Simulation summary

According to MACE-MPA-0 (machine-learned potential), CoFe2Ni2 (R-3m, No. 166) has a lowest q = 0 optical phonon frequency ν_opt (minus sign if imaginary) of 66.54 cm^-1.
At the MACE-MPA-0 (machine-learned potential) level, Al2LaLuO6 (P-3m1, No. 164) shows a lowest q = 0 optical phonon frequency ν_opt (minus sign if imaginary) of 84.61 cm^-1.
According to r2SCAN+rVV10, alpha-GeTe (R3m) has a lowest q = 0 optical phonon frequency ν_opt (minus sign if imaginary) of 95.23 cm^-1.
At the PBE+D3(BJ) level, WMoS3Se (P3m1) (-4.5% uniaxial strain along [0001]) shows a lowest q = 0 optical phonon frequency ν_opt (minus sign if imaginary) of 44.20 cm^-1.